Simulation summary

## α-cristobalite SiO2(101) with 4.9 single silanols per nm², Mn atom (in C7H9Mn; bonded to 5 C, and to 2 O of the surface) of the adsorbed product of the step O-H* + Mn(EtCp)2 → O-Mn(EtCp)* + EtCpH, coverage 0.61 per nm²
PBEsol ΔSCF on r²SCAN+rVV10 geometries results
remark: its lab check passed, but had no case like this; its calibration, in a metal, may not carry over; the product may have lower forms; less sure, as electrons probably drifted into a level that the hole pulls down; about the mean of a spin-split line; less sure for a transition metal in a compound
Mn 2p3/2 core ionization energy (relative to the vacuum level of the surface with no adsorbate, calibrated using one experimental peak): 646.04 eV